Simulation summary

orthorhombic K2ZnI2Br2 (Ama2, No. 40); r2SCAN+rVV10; volume: 36 Å³ per atom
ScCr6GaGe5 (Pm); r²SCAN; volume: 15 Å³ per atom
orthorhombic Sc3GaB4 (Pmmm, No. 47); r²SCAN; volume: 12 Å³ per atom
orthorhombic thallium(I) borohydride (TlBH4) (Imm2, No. 44); r²SCAN; volume: 13 Å³ per atom
Fr2NaAmF6 (Fm-3m); r²SCAN; volume: 20 Å³ per atom
orthorhombic CsK2MgF5 (Immm, No. 71); r²SCAN; volume: 17 Å³ per atom
Na7Ta(SO4)6 (R-3); r²SCAN; volume: 13 Å³ per atom
La2MgMoO6 (P-1); r2SCAN+U; volume: 13 Å³ per atom